DFT results

| Formula | Case | Method | Remark | Surface formation energy (mean of both faces, relative to the crystal and free O2 at 0 K) [J m-2] | ΔE vs. bulk m-phase (P21/c) and free O2 at 0 K [meV per cation] | Polymorph energy of the bulk from which the slab was cut, measured from the monoclinic (P21/c) bulk [meV per cation] | Energy of the peroxide-bearing film minus that of the bare film and the O2 consumed, per added O [eV] | Absolute electrostatic potential energy difference between the vacuum regions on either side of the slab [eV] | IE shift vs. bare film (from bulk Ev, avg. of both faces) [eV] |
|---|---|---|---|---|---|---|---|---|---|
| unsupported (101) nanosheet comprising 5 cationic layers of t-HfO2 (P42/nmc) | atomic oxygen chemisorbed as peroxide, 1 per side in each 45 Å² surface cell, axes of the 3.6 × 3.6 × 5.2 Å cell | r²SCAN+rVV10 | not checked against measurements | 1.49 | 543.7 | 127.8 | -0.185 | 0.00 | 0.60 |